DFT results

Within HSE, Co<sub>4</sub>GaSc<sub>5</sub>(110) surface [P4/mmm] (thickness t = 4.4 Å) (remark: doubtful: it includes the strain energy of another functional's geometry) is found to have a surface energy of 1.7 J/m2. The (101) surface of Nb5IrRh4 [P4/mmm] (5.6 Å film) was studied in HSE (remark: doubtful: it includes the strain energy of another functional's geometry), where its surface energy equals 2.6 J/m2. Within HSE, Co<sub>2</sub>Ge<sub>3</sub>O<sub>8</sub>(100) surface [C2/m] (thickness t = 4.8 Å) is found to have a surface energy of 0.6 J/m2. AlZn<sub>7</sub>(100) surface [I4/mmm] (thickness t = 7.7 Å) was studied in HSE (remark: doubtful: it includes the strain energy of another functional's geometry), where its surface energy equals 1.0 J/m2. The (11-20) surface of Y2PdAs2 [P63mc] (4.2 Å film) was studied in GGA-PBEsol, where its surface energy equals 1.2 J/m2. In<sub>3</sub>Se<sub>2</sub>(100) surface [Fdd2] (thickness t = 9.1 Å) was studied in r²SCAN (remark: doubtful: it includes the strain energy of another functional's geometry), where its surface energy equals 0.2 J/m2. Within vdW-DF2, Ge<sub>2</sub>LaNiZn(100) surface [I-4m2] (thickness t = 4.1 Å) (remark: doubtful: it includes the strain energy of another functional's geometry) is found to have a surface energy of 0.8 J/m2. The (100) surface of PdZn8 [I4/mmm] (8.1 Å film) was studied in SevenNet-0 (machine-learned potential), where its surface energy equals 0.9 J/m2.